{"compound": "ZrLiCsF6", "space_group": "P312, #149", "method": "PET-MAD-S 1.6 (machine-learned potential)", "shear modulus (Hill average) [GPa]": 11.01, "Young's modulus (Hill average) [GPa]": 29.06, "elastic constant C11 [GPa]": 45.13, "elastic constant C12 [GPa]": 20.91, "elastic constant C13 [GPa]": 17.32, "elastic constant C33 [GPa]": 41.48}
{"compound": "YNa2SbTe4", "space_group": "P2/m, #10", "method": "PET-OMat-S (machine-learned potential)", "shear modulus (Hill average) [GPa]": 16.05, "Young's modulus (Hill average) [GPa]": 40.42, "Poisson's ratio (Hill average)": 0.259, "longitudinal speed of sound in a polycrystal [km/s]": 3.165, "transverse speed of sound in a polycrystal [km/s]": 1.806, "elastic Debye temperature [K]": 187.5}
{"compound": "Gd2Si2O7", "space_group": "C2/m, #12", "method": "DFT-PBEsol", "shear modulus (Hill average) [GPa]": 52.46, "Young's modulus (Hill average) [GPa]": 139.6, "largest spin moment on one atom [μB]": 6.860, "Poisson's ratio (Hill average)": 0.331, "longitudinal speed of sound in a polycrystal [km/s]": 6.161, "transverse speed of sound in a polycrystal [km/s]": 3.100}
{"compound": "Al2HF5", "space_group": "C2, #5", "method": "PET-OMAD-S (machine-learned potential)", "shear modulus (Hill average) [GPa]": 54.89, "Young's modulus (Hill average) [GPa]": 114.6, "highest zone-centre vibration of the computed cell [cm⁻¹]": 1769, "energy of mixing from AlH3 and AlF3 in the R-3c structure [meV/atom]": 15.49, "Poisson's ratio (Hill average)": 0.044, "longitudinal speed of sound in a polycrystal [km/s]": 6.340}